At the PBEsol ΔSCF on HSE06 geometries level, a Si atom (bonded to 4 Si at 2.35 to 2.37 Å; 3.3 Å from the defect's centre; 4.6 Å into the Si from the interface) at interstitial H (charge +1; 1.4 Å into the Si from the interface) in a stack of SiO2/Si(110) stack (remark: atoms' shifts narrowly missed their lab check; one small model of the interface; the frozen core made Si's shifts 12% too large in test molecules) shows a ΔBE (Si 2p, same atom, with defect minus without) of 0.39 eV, a ΔEB^initial(Si 2p) vs. the same atom without the defect of 0.39 eV and a final-state contribution to the Si 2p core-level shift relative to the same atom without the defect of 0.00 eV. According to PBEsol ΔSCF on HSE06 geometries, a Si atom (bonded to 4 C at 1.81 to 1.92 Å; bonded to the added C; 3.0 Å into the 4H-SiC from the interface at the Si face (0001) of 4H-SiC) at interstitial C (charge -1; spin moment 1 μB; 3.1 Å into the 4H-SiC from the interface at the Si face (0001) of 4H-SiC) in a stack of 4H-SiC with SiO2 films on its polar faces (remark: atoms' shifts narrowly missed their lab check; one small model of the interface; the mean of any spin-split line; the frozen core made Si's shifts 12% too large in test molecules) has a Si 2p binding energy minus its average over interior sites of the 4H-SiC without the defect of -0.48 eV.